{"compound": "CsRb2YCl6", "space_group": "P21/c, No. 14", "method": "r2SCAN+rVV10", "electron effective mass mn* (density of states) [mₑ]": 3.0, "conduction-band effective DOS at 300 K [cm⁻³]": 1.3e+20, "spacing of the two lowest CBs [eV]": 0.00, "valence-band hole effective mass [mₑ]": 9.6, "hole density-of-states effective mass [mₑ]": 15, "valence band effective density of states Nv at 300 K [cm⁻³]": 1.4e+21}
{"compound": "Ti2N2F", "space_group": "I4/mmm, No. 139", "method": "r²SCAN", "interband part of Im ε(ω) at a photon energy of 0.5 eV": 0.92, "interband part of Im ε(ω) at a photon energy of 0.75 eV": 1.3, "interband part of Im ε(ω) at a photon energy of 1 eV": 3.5, "interband part of Im ε(ω) at a photon energy of 1.25 eV": 6.5, "interband part of Im ε(ω) at a photon energy of 1.5 eV": 5.7, "interband part of Im ε(ω) at a photon energy of 2 eV": 3.0}
{"compound": "RbGa3P6O20", "space_group": "C2221, No. 20", "method": "r²SCAN", "mean Bader atomic volume of rubidium [Å³]": 27.7, "mean Bader atomic volume of gallium [Å³]": 7.3, "mean Bader atomic volume of phosphorus [Å³]": 2.8, "mean Bader atomic volume of oxygen [Å³]": 16.3}
{"compound": "Ba2PtAgN", "space_group": "P4/mmm, No. 123", "method": "r2SCAN+rVV10", "remark": "metallic, and in good metals electrons carry most of the heat", "Pugh's ductility index (B/G)": 2.14, "longitudinal sound velocity [km/s]": 3.65, "shear wave velocity [km/s]": 1.96, "average sound speed v_avg [km/s]": 2.18, "Debye temperature [K]": 221, "minimum lattice thermal conductivity [W m⁻¹ K⁻¹]": 0.49}
{"compound": "Y2NiIrSi4", "space_group": "Amm2, No. 38", "method": "r²SCAN", "interband part of Im ε(ω) at a photon energy of 0.5 eV": 64, "interband part of Im ε(ω) at a photon energy of 0.75 eV": 36, "interband part of Im ε(ω) at a photon energy of 1 eV": 28, "interband part of Im ε(ω) at a photon energy of 1.25 eV": 19, "interband part of Im ε(ω) at a photon energy of 1.5 eV": 15, "interband part of Im ε(ω) at a photon energy of 2 eV": 15}
{"compound": "HfP2O7", "space_group": "P21/c", "method": "HSE06", "calculated bandgap [eV]": 7.12}
{"compound": "Tl2InVF6", "space_group": "P-1, No. 2", "method": "r2SCAN+U", "EFG Vzz (Tl) [×10²¹ V/m²]": -3.79, "η of the EFG at Tl": 0.46, "EFG Vzz (In) [×10²¹ V/m²]": -2.65, "η of the EFG at In": 0.34, "modulus of the indium nuclear quadrupole coupling e²Qq/h [MHz]": 49.5, "highest nuclear quadrupole resonance frequency of indium [MHz]": 8.16}
{"compound": "Sc2TaIr5B2", "space_group": "P4/mbm, No. 127", "method": "r²SCAN", "real permittivity ε′ at 633 nm": 18, "ε″(633 nm)": 24}
{"compound": "Ca2Rh12Ge7", "space_group": "P-6, No. 174", "method": "r²SCAN", "ħω_p [eV]": 1.98, "rms band velocity at the Fermi level [×10⁵ m/s]": 2.19, "ρ0 × λ [×10⁻¹⁶ Ω m²]": 30.8, "plasma frequency along the direction where it is lowest [eV]": 1.82, "ħω_p (max) [eV]": 2.27, "ρ × λ (best axis) [×10⁻¹⁶ Ω m²]": 21.2}
{"compound": "GdBiI6", "space_group": "C2, No. 5", "method": "r2SCAN+rVV10 shifted to the HSE06 gap", "static index of refraction (electronic only)": 2.24, "optical dielectric constant": 5.03, "index of refraction n for 589 nm light": 2.37, "static electronic birefringence": 0.039, "optical birefringence at 589 nm": 0.051, "V-number": 14}
{"compound": "TiSn", "space_group": "Pnma", "method": "r²SCAN", "bulk modulus K [GPa]": 102}
{"compound": "HfNi2Cu", "space_group": "Pmmn, No. 59", "method": "r²SCAN", "average Bader charge of Hf [e]": 1.61, "average Bader charge of Ni [e]": -0.61, "average Bader charge of Cu [e]": -0.40}